Computed values

compound & case & theory & remark & result \\
\hline
SiMe3F adsorbed on α-cristobalite SiO2(101) with 2.4 OSiMe3 and 2.4 OH per nm² & coverage 0.61 per nm², intact & r2SCAN+rVV10 & not checked against measurements; distant slab atoms move, so it may depend on the cell's size; one of several forms of this termination & adsorption energy, negative when adsorption is favourable -0.44 eV \\
benzene adsorbed on bare monoclinic WO3(001) & coverage 0.92 per nm², intact & RPBE-D3//r2SCAN+rVV10 & - & adsorption energy, negative when adsorption is favourable -0.62 eV \\
NiCp2 adsorbed on Ru(0001), with a full layer of H in fcc hollows & coverage 0.99 per nm², intact & vdW-DF2 & not checked against measurements & adsorption energy, negative when adsorption is favourable -0.59 eV \\
atomic Cl adsorbed on GaN(10-10), with one F on each top Ga and one H on each top N & coverage 1.01 per nm² & RPBE-D3//r2SCAN+rVV10 & not checked against measurements & adsorption energy, negative when adsorption is favourable -0.34 eV; adsorption energy referenced to half a gas-phase Cl2 molecule 0.95 eV \\
Al(CH3)2Cl adsorbed on NiAl(110) exposing both Al and Ni atoms & - & r2SCAN+rVV10//rev-vdW-DF2 & the same calculation in rev-vdW-DF2 missed its lab check & surface binding energy of the adsorbate, E_b (negative if bound) -1.28 eV; formation energy w.r.t. Al(s) + CH4(g) + HCl(g) + H2(g) -1.06 eV \\
BuOH adsorbed on amorphous Si3N4 with 4.3 NH2 and 4.3 NH per nm² & coverage 0.86 per nm², intact & ωB97M-V//r2SCAN+rVV10 & not checked against measurements; one small patch, and a learned potential made the glass; the surface is metastable, as it has a lower form & adsorption energy, negative when adsorption is favourable -1.03 eV \\
GaMe3 adsorbed on bare rutile TiO2(110) & coverage 0.87 per nm², intact & ωB97M-V//r2SCAN+rVV10 & not checked against measurements; depends on the slab's thickness; at best metastable, as a reacted form is lower in r2SCAN+rVV10 & adsorption energy, negative when adsorption is favourable -0.89 eV \\
N2H4 adsorbed on bare AlN(10-10) & coverage 1.08 per nm², intact & HSE06-D3//r2SCAN+rVV10 & not checked against measurements & adsorption energy, negative when adsorption is favourable -2.66 eV \\